DFT results

- layered hexagonal Al₀.₆₇Sc₀.₃₃N, held flat, with Hf substituted on 18.8% of cation sites and 6.25% of cation sites left vacant for charge compensation, fully relaxed, single Al₂₀Sc₁₆Hf₉N₄₈ SQS: HSE06 on r2SCAN+rVV10 geometries (remark: this method missed its lab check) computed energy band gap (counting any defect levels) 2.43 eV
- hydroxylated bixbyite In2O3(111), with 3.4 bridging OH per nm², surface In atom (bonded to 5 O; 1.3 Å below the surface's top heavy atom; one of 3 alike): PBEsol ΔSCF on r2SCAN+rVV10 geometries XPS chemical shift of In 3d5/2 from the substrate component 0.21 eV
- wurtzite-type AlN with scandium substituted on 27.1% of the cation sites, fully relaxed, single Al₃₅Sc₁₃N₄₈ SQS: r²SCAN static dielectric constant in the c-plane, strain-clamped 9.17, low-frequency dielectric constant for E ∥ c, clamped cell 12.07
- the aqueous equilibrium [Cu(C3H4N2)(H2O)5]²⁺ + C3H4N2 ⇌ [Cu(C3H4N2)2(H2O)4]²⁺ + H2O, ligand, in any protonation state: pyrazole: r2SCAN-D4/SMD//B3LYP-D4 with no outer waters (remark: the same calculation in ωB97M-V/SMD missed its lab check; the method's mean absolute error on like measurements is 8.8 log units) decadic logarithm of the complexation constant at 25 °C 3.7
- bare rutile TiO2(110), reaction MoO2Cl2 → MoO2Cl* + Cl* (dissociative adsorption), lateral cell area of 1.15 nm²: r2SCAN+rVV10 (remark: not checked against measurements; sensitive to the slab's thickness) energy of adsorption before reaction, with negative values for bound states -1.50 eV, reaction energy relative to the separated reactants -1.98 eV, energy of the product at the best site found, relative to the separated reactants -2.53 eV
- amorphous In-Ga-Zn oxide (In:Ga:Zn = 1:2:1), O atom (neighbours Ga at 1.88 Å (which has 3 O), In at 2.10 Å (6 O), In at 2.24 Å (6 O); 3.44 Å from the defect) at an O vacancy (charge +1; the missing O was bonded to 1 In, 1 Ga and 1 Zn; nearest metals Ga at 1.9 Å, Zn at 2.0 Å, In at 2.9 Å, Ga at 3.1 Å and Ga at 3.2 Å): LAK on r2SCAN geometries (remark: not checked against measurements; a learned potential made the glass; this form is never the stable one in HSE06) isotropic component of the ¹⁷O hyperfine tensor -55.0 MHz, oxygen-17 principal hyperfine parameter A of smallest magnitude -41.5 MHz, ¹⁷O hyperfine coupling Ayy (intermediate-magnitude principal value) -42.1 MHz, principal ¹⁷O HFCC (largest in magnitude) -81.4 MHz
- Hf-substituted perovskite SrTiO₃ (1 Hf on Ti sites per 4 formula units), (111) film clamped to the lattice of SrRuO3, space group P1, pseudocubic axes a ≤ b ≤ c: LDA (remark: the same calculation in PBEsol on the r2SCAN+rVV10 structure missed its lab check; for one orientation of the dopants) optical dielectric constant ε_opt (E ∥ a) 5.72, ε∞ (E ∥ b) 5.73, high-frequency dielectric constant along c 5.64
- monoclinic (P21/c) Hf0.5Zr0.5O2 with Y on 12.5% of the cation sites and Ta on 12.5% of the cation sites, stress-free, one quasi-random Hf12Zr12Y4Ta4O64 cell: GGA-PBEsol (remark: not checked against measurements) average high-frequency dielectric constant ε∞ 5.15
- otherwise H-covered AlN(0001)-2×2 with N adatoms, reaction Cl* + H* → HCl(g) (recombinative desorption) at an adatom and the nearest rest atom (N-H and Al-Cl), 1.00 nm² cell: RPBE//r2SCAN+rVV10 (remark: not checked against measurements) reaction energy with products at infinite separation 4.20 eV
- hydroxylated monoclinic HfO₂ (-111) facet with 2.3 terminal OH and 2.3 μ-OH groups per nm², Hf atom (in HfI3; bonded to 3 I, and to 3 O of the surface) of the adsorbed product of the step O-H* + HfI4 → O-HfI3* + HI, areal coverage of 0.76 per square nanometer: r2SCAN ΔSCF on r2SCAN+rVV10 geometries (remark: its lab check passed, but had no case like this; its calibration, in a metal, may not carry over; the product may have lower forms; less sure for a transition metal in a compound) Hf 4f7/2 core-level binding energy (CLBE, from the surface's pre-adsorption vacuum level, aligned to one measured peak) 21.66 eV
- BeO (beryllium oxide) [P6₃mc, No. 186], inclusion of four cubically stacked layers on (0001), for the pair of bounding faces: r²SCAN (remark: not checked against measurements) fault energy per unit area 153 mJ/m², unrelaxed fault energy 156 mJ/m²
- methylated amorphous SiO₂ with 2.8 × 10¹⁴ Si-CH₃/cm² and 1.4 × 10¹⁴ OH/cm² (SiOCH model), reaction O-[C3H9Si]* + Ir(acac)3 → O-Ir(acac)2* + [C3H9Si]acac (Ir(acac)3 = tris(acetylacetonato)iridium) at a full inhibitor layer of (dimethylamino)trimethylsilane (bound by SiMe3(NMe2) + H* → SiC3H9* + C2H7N; 0.7 per nm²), slab cell with a surface area of 1.45 nm²: ωB97M-V//r2SCAN+rVV10 (remark: not checked against measurements; crowded by its periodic images; from a constrained structure, not a true saddle; one patch of a glass that a learned potential made; the slab may have a lower form) activation energy from the adsorbed state 3.98 eV
- amorphous Ga-Zn oxide (Ga:Zn = 1:5), O atom (bonded to 1 Ga and 3 Zn; 3.14 Å from the defect) at an O vacancy (charge +2; the missing O was bonded to 4 Zn; nearest metals Zn at 2.1 Å, Zn at 2.3 Å, Zn at 2.3 Å, Zn at 2.4 Å and Zn at 2.9 Å): HSE06 on r2SCAN geometries (remark: such values missed their lab check; a learned potential made the glass) oxygen-17 quadrupolar coupling C_Q -2.23 MHz
- P21/c ZrO₂ with 6.25% of the cations replaced by Ba, charge-balanced by O vacancies at 3.12% site concentration, in-plane cell vectors of the polar phase's (001) plane scaled by +2% biaxial strain, own orientation of lowest energy, one special quasi-random Zr₃₀Ba₂O₆₂ cell: r2SCAN+rVV10 unit-cell volume per cation site 35.68 Å^3, average biaxial film stress σf (compressive negative) -1.6 GPa
- amorphous Si3N4 with 4.3 NH2 and 4.3 NH per nm², reaction N-H* + MoCl5 → N-MoCl4* + HCl at a full inhibitor layer of methanesulfonic acid (bound by MeSO3H + NH2* → CH3SO3* + NH3; 3.4 per nm²), 1.16 nm² cell, gas at 10 Pa: transition-state theory on r2SCAN+rVV10 (remark: not checked against measurements; an unconfirmed saddle; its edge-sharing tetrahedra may be unusually reactive; one patch of a glass that a learned potential made; the slab has a lower form; with estimated vibrations) log₁₀ of the net reaction rate per surface site (s⁻¹) at 250 °C, side reactions ignored -14.7, log₁₀ of the net reaction rate per surface site (s⁻¹) at 400 °C, side reactions ignored -11.9, log₁₀ of the net reaction rate per surface site (s⁻¹) at 550 °C, side reactions ignored -10.1
- bare TiN(100), C atom (bonded to 3 H and C; one of 2 alike) of intact adsorbed acetylacetone (enol), coverage 0.86 per nm²: r2SCAN on r2SCAN+rVV10 geometries (remark: the hole is probably overscreened in this small cell) Bader charge of C with the core hole (hole charge included) -1.09 e, Bader electrons gained by the adsorbate upon core-hole creation (overestimates the charge transfer) 0.49
- polar orthorhombic (Pca21) Hf0.5Zr0.5O2 with Sn on 18.8% of the cation sites, stress-free, one quasi-random Hf13Zr13Sn6O64 cell, uniform polarization reversal through the tetragonal structure: GGA-PBEsol (remark: the same calculation in r2SCAN+rVV10 missed its lab check; real films switch at far lower fields) intrinsic Ec from the steepest slope of the path (forward) 15.5 MV/cm, intrinsic coercive field from the maximum slope of the switching path, backward 12.6 MV/cm
- gas-phase reaction MoCl4(OH) → MoCl4 + OH: a collision-limit estimate on ωB97M(2)//PBE0-D3(BJ) (remark: not checked against measurements) log10 k∞ (s⁻¹), upper bound, 200 °C -10.8, log10 k∞ (s⁻¹), upper bound, 300 °C -6.0, log10 k∞ (s⁻¹), upper bound, 400 °C -2.6
- anatase TiO2 with 2 W for Ti and 1 Ti vacancy in 8 formula units, lowest arrangement found, stress-free, space group P2: GGA-PBEsol (remark: not checked against measurements) computed energy band gap 1.78 eV
- Pd_Ti substitutional defect in amorphous TiN, mean across local environments, one per site: r²SCAN (remark: not checked against measurements; a learned potential made the glass; some hops end in hardly any well; sites were chosen for an easy hop of the host's atom) migration barrier into a neighboring Ti vacancy 0.53 eV, Ea(vacancy hop) − Ea(Ti self-hop), from barrier difference minus vacancy binding -0.55 eV
- a shorted capacitor of polar (Pca21) Hf0.5Zr0.5O2 (111) between Ru(0001) electrodes, 6 cation planes thick, ordered alloy, hcp Ru strained to fit the film, abrupt single-domain model, polarization counted from cubic fluorite, with La in place of all the outermost cations and 1/2 O removed for each outermost cation at its top interface, at the top electrode: PBEsol with a finer k-mesh on r2SCAN+rVV10 geometries (remark: the same calculation in r2SCAN+rVV10 missed its lab check; includes any change in the interface's bonding) switching-induced shift of the electron injection barrier (P away from minus toward the electrode) 0.24 eV
- amorphous Al2O3 with 7.2 OH per nm², reaction O-H* + MoCl5 → O-MoCl4* + HCl at a full inhibitor layer of trichloro(propyl)silane (bound by Si(nPr)Cl3 + H* → SiC3H7Cl2* + HCl; 2.7 per nm²), 1.11 nm² cell, gas at 10 Pa: transition-state theory on r2SCAN+rVV10 (remark: not checked against measurements; one patch of a glass that a learned potential made; the slab has a lower form; with estimated vibrations) log₁₀ of the net reaction rate per surface site (s⁻¹) at 250 °C, side reactions ignored -6.0, log₁₀ of the net reaction rate per surface site (s⁻¹) at 400 °C, side reactions ignored -4.9, log₁₀ of the net reaction rate per surface site (s⁻¹) at 550 °C, side reactions ignored -4.2
- single Na adatom on suspended graphene with a Stone–Wales (55-77) defect: HSE06+rVV10 on r2SCAN+rVV10 geometries (remark: the same calculation in r2SCAN+rVV10 missed its lab check) binding energy at the global-minimum site with respect to the free atom, positive if bound 1.22 eV, ETS − E_free atom for penetration through the sheet 7.86 eV, ΔE at the most stable site, relative to an adatom on the defect-free sheet -0.42 eV, relative energy of the pass-through transition state (zero: adatom on pristine sheet) 8.65 eV
- SiCl4 adsorbed on bare diamond(100), with symmetric dimers (2×1), coverage 0.99 per nm², intact: r2SCAN+rVV10 (remark: a lower magnetic state wasn't used; at best metastable, as a reacted form is lower in r2SCAN+rVV10) surface distortion energy 0.00 eV, E(adsorbate in adsorbed geometry) − E(relaxed free adsorbate) 0.00 eV, interaction energy between the deformed adsorbate and the deformed surface -0.44 eV, nonlocal correlation contribution to the adsorption energy (dispersion) -0.35 eV, ΔE_ZPE on adsorption 0.01 eV, highest-frequency harmonic mode of the adsorbate 615 cm^-1
- Hf (hafnium) [P6₃/mmc, No. 194], H in an interstitial position, competing low-energy geometry, H–Hf coordination number 6, d(H–nearest ideal Hf site) = 2.23 Å: r2SCAN+rVV10 on rescaled r2SCAN geometries (remark: not checked against measurements) energy relative to the most stable r2SCAN site (H with 4 Hf neighbors) excluding zero-point energy 0.08 eV
- aqueous conversion of [Zn(C3H4N2)2(H2O)4]²⁺ (octahedral, singlet, ligand bound by 2 ring N, protonated at ring N ×2) to [Zn(C3H4N2)2(H2O)3]²⁺ (trigonal bipyramidal, singlet, ligand bound by 2 ring N, protonated at ring N ×2), balanced by liquid water; ligand, in any protonation state: imidazole: PBE0-D3(BJ)/SMD//B3LYP-D4 with no outer waters (remark: not checked against measurements) ΔG⦵ at 25 °C -7.9 kJ/mol
- RhCl(PF₃)* → Rh(PF₃)* + Cl* on Rh(111): rev-vdW-DF2 (remark: this method missed its lab check) forward barrier Ea,fwd, referenced to the adsorbed reactant 0.38 eV
- gas-phase elimination of atomic bromine from AlBrI₂⁺ yielding AlI₂⁺: ωB97M-V//ωB97X-D3(BJ) (remark: not checked against measurements) 0 K dissociation energy 1.75 eV
- Ga_i in amorphous InGaZnO₄, charge state q = +3, lowest-energy site per supercell, averaged over supercells: r²SCAN (remark: a learned potential made the glass) QB(Ga) 1.93 e, total spin moment of the cell 0 μ_B
- InGaZnO₄ in the amorphous state, random O atom, free of defects: LAK with a full core hole on r2SCAN geometries (remark: such values missed their lab check; a learned potential made the glass) average O K-edge XAS onset for the 3 atoms with 2 In and 2 Zn nearest neighbors (σ_abs = 0.25 Mb, 1 eV broadening, calibrated against the measured peak of ZnO) 531.72 eV, average O K-edge XAS onset for the 3 atoms with 3 In and 1 Ga nearest neighbors (σ_abs = 0.25 Mb, 1 eV broadening, calibrated against the measured peak of ZnO) 532.16 eV, average O K-edge XAS onset for the 5 atoms with 3 In and 1 Zn nearest neighbors (σ_abs = 0.25 Mb, 1 eV broadening, calibrated against the measured peak of ZnO) 531.72 eV, average O K-edge XAS onset for the 5 atoms with 1 In and 2 Ga nearest neighbors (σ_abs = 0.25 Mb, 1 eV broadening, calibrated against the measured peak of ZnO) 532.32 eV, photon energy at which the O K-edge absorption cross-section rises to 0.25 Mb (mean of the 3 sites where the absorber is bonded to 1 In, 2 Ga and 1 Zn, 1 eV broadening, calibrated on the experimental ZnO peak) 532.69 eV, photon energy at which the O K-edge absorption cross-section rises to 0.25 Mb (mean of the 11 sites where the absorber is bonded to 1 In, 1 Ga and 1 Zn, 1 eV broadening, calibrated on the experimental ZnO peak) 531.80 eV
- free-standing Hf₀.₅Zr₀.₅O₂ slab (parent phase: monoclinic P21/c, orientation: (-101), cation layers: 8), layered Hf/Zr ordering, 3 adsorbed HF per face, 35 Å² surface cell: PBEsol on r2SCAN+rVV10 geometries (remark: not checked against measurements) E_surf (mean of both faces, relative to the crystal and free HF at 0 K) -0.95 J/m2, total energy referenced to the bulk monoclinic (P21/c) crystal and isolated HF molecules at T = 0 K -260.0 meV per cation, average adsorption energy E_ads per HF molecule, referenced to the clean slab (negative if favourable) -1.716 eV
- proton bound to O at the 180° domain wall on (100) in tetragonal PbTiO3, coherently strained on SrTiO₃, defect in the +1 charge state at (0, 0.5, 0.5) of the non-polar reference cell, areal defect density on the wall 1/65 Å⁻², flat-wall migration: LDA on r2SCAN+rVV10 geometries (remark: not checked against measurements; may not be converged with the cell's length) Eb of the pristine domain wall (same wall area) 0.360 eV